cubic ThNiSn [No. 216] | SCAN | heat of formation: -0.78 eV atom⁻¹
monoclinic Pt3CoGeSi3 [No. 6] | PBE | heat of formation: -0.58 eV atom⁻¹